Simulation summary

Formula  System  Theory  Remark  Result
anatase TiO₂ supercell of 8 formula units with 4 In and 4 Sb substituting for Ti  most stable ordering identified (I4̄m2), optimized at zero stress, undistorted anatase axes labeled so that a ≤ b  PBEsol on r2SCAN+rVV10 geometries  not checked against measurements  mean Born effective charge Z*aa of Sb 5.29 e; bb component of the Born effective charge tensor averaged over Sb sites 5.29 e; average Born effective charge of Sb along the c axis 4.33 e; mean Born effective charge Z*aa of In 3.16 e; bb component of the Born effective charge tensor averaged over In sites 3.16 e; average Born effective charge of In along the c axis 3.72 e
anatase TiO₂ supercell of 8 formula units with 2 Al and 2 Sb substituting for Ti  most stable ordering identified (C2/m), optimized at zero stress, undistorted anatase axes labeled so that a ≤ b  PBEsol on r2SCAN+rVV10 geometries  not checked against measurements  mean Born effective charge Z*aa of Sb 4.36 e; bb component of the Born effective charge tensor averaged over Sb sites 4.29 e; average Born effective charge of Sb along the c axis 5.64 e; mean Born effective charge Z*aa of O -2.52 e; bb component of the Born effective charge tensor averaged over O sites -2.54 e; average Born effective charge of O along the c axis -2.30 e